Computed values

| Formula | Space group | System | Functional | Remark | Result |
|---|---|---|---|---|---|
| wurtzite GaN | P6<sub>3</sub>mc, #186 | complex of an iron dopant on a gallium site and a hydrogen interstitial, spin-polarized, total moment 5 μB at charge state +1 and 4 μB at charge state 0, not the lowest-energy structure but a metastable one at charge state +1 | HSE | one vibration describes it poorly; such values missed their lab check | electron–phonon coupling strength (Huang–Rhys factor) in charge state +1, from the geometry of charge state 0 12; effective vibrational energy ħΩ of the charge +1 state along the +1/0 configuration coordinate 52 meV; electron–phonon coupling strength (Huang–Rhys factor) in charge state 0, from the geometry of charge state +1 22; effective vibrational energy ħΩ of the charge 0 state along the +1/0 configuration coordinate 55 meV; full width at half maximum of the emission band at 0 K for hole capture at charge 0 0.28 eV |
| monoclinic HfO2 | P21/c | C on O's site next to Sn on Hf's site, on the O site with 3 Hf neighbours at a mean 2.08 Å, net spin 1 μB at charge +1 and 2 μB at charge 0 | r²SCAN | one charge is never the lowest (negative U); the spin is unsure; one vibration describes it poorly; from an extrapolated curve; such values missed their lab check | electron–phonon coupling strength (Huang–Rhys factor) in charge state 0, from the geometry of charge state +1 110 |
| β-Ga<sub>2</sub>O<sub>3</sub> | - | complex of a sulfur dopant on an oxygen site and a vacant oxygen site, O sites: CN = 3 to Ga, d<sub>avg</sub> = 1.91 Å, and CN = 3 to Ga, d<sub>avg</sub> = 1.91 Å, M = 1 μB (q = +1), 0 μB (q = 0), metastable at q = 0 | HISS | one charge is never the lowest (negative U); one vibration describes it poorly; such values missed their lab check | electron–phonon coupling strength (Huang–Rhys factor) in charge state +1, from the geometry of charge state 0 67; effective vibrational energy ħΩ of the charge +1 state along the +1/0 configuration coordinate 27 meV; electron–phonon coupling strength (Huang–Rhys factor) in charge state 0, from the geometry of charge state +1 53; effective vibrational energy ħΩ of the charge 0 state along the +1/0 configuration coordinate 24 meV |
| zinc blende GaAs | - | complex of a sulfur dopant on an arsenic site and a vacant arsenic site, total magnetic moment 0 μB for q = +2 and 1 μB for q = +1 | r²SCAN | one charge is never the lowest (negative U); the pair isn't bound at some charges; one vibration describes it poorly; such values missed their lab check | electron–phonon coupling strength (Huang–Rhys factor) in charge state +2, from the geometry of charge state +1 45; effective vibrational energy ħΩ of the charge +2 state along the +2/+1 configuration coordinate 12 meV; electron–phonon coupling strength (Huang–Rhys factor) in charge state +1, from the geometry of charge state +2 33; effective vibrational energy ħΩ of the charge +1 state along the +2/+1 configuration coordinate 15 meV |